formula	symmetry	case	functional	result
(11-20)-oriented hexagonal Co3Ag surface	P-6m2	d_slab = 6.4 Å	HSE	E_vac − E_F 4.08 eV
tetragonal ScIn	P4/mmm	neutral missing scandium atom, periodic cell with 32 atoms	GGA-PBEsol	density of states N(E) averaged over approximately E_F ± 0.4 eV 0.843 states/eV per atom
tetragonal Y3AuZn2	P4/mmm	-	DFT-LDA	density of states N(E) averaged over approximately E_F ± 0.4 eV 0.806 states/eV per atom
MgSnZn2O4	Cm	(010) surface, 6.7 Å film	r²SCAN	electron affinity χ 2.22 eV
(110)-oriented tetragonal CoCu3Al4 surface	P4/mmm	d_slab = 10.3 Å	MACE-MPA-0 (machine-learned potential)	E_surf 1.18 J/m2
(010)-oriented monoclinic TaNi4Ga surface	C2/m	d_slab = 11.7 Å	HISS	density of states N(E) averaged over approximately E_F ± 0.2 eV 0.376 states/eV per atom
PbGe2Br6	-	neutral antisite lead on the germanium sublattice in a sheet, periodic cell with 27 atoms	HISS	electron affinity χ 3.90 eV
monoclinic MgPb5SSe5	P2/m	arsenic-on-selenium substitution (next to 6 Pb), substituted fraction x = 1/10	r²SCAN	substitution energy 1.62 eV
trigonal Ca3Bi2Sb	P-31m	neutral antisite calcium on the antimony sublattice, periodic cell with 36 atoms	HSE	calculated gap between the highest occupied and lowest unoccupied levels 0.000 eV
B2 CoAl	Pm-3m	Cd substituting for Al, 1 in 16	r2SCAN+SOC	density of states N(E) averaged over approximately E_F ± 0.4 eV 0.401 states/eV per atom
cubic B4AsP3	P-43m	-	r²SCAN	volume per atom 12.1 Å^3/atom
tetragonal NbNiAl2	I-4m2	cadmium-on-aluminum substitution (site 2 of 2), Cd doping level: 25%	AM05	density of states N(E) averaged over approximately E_F ± 0.4 eV 0.753 states/eV per atom
(100)-oriented orthorhombic Ga5NPAs3 surface	Imm2	d_slab = 7.6 Å	GGA-PBEsol	E_surf 0.65 J/m2
(110)-oriented tetragonal ScHfP2 surface	I41/amd	d_slab = 9.2 Å	HISS	calculated bandgap energy 0.00 eV
(001)-oriented monoclinic CsAlSe2 surface	C2/c	d_slab = 22.2 Å	r²SCAN	electron affinity χ 2.27 eV
monoclinic Au5Ag5Sn2	C2/m	indium-on-tin substitution, substituted fraction x = 1/6	GGA-PBEsol	density of states N(E) averaged over approximately E_F ± 0.4 eV 0.291 states/eV per atom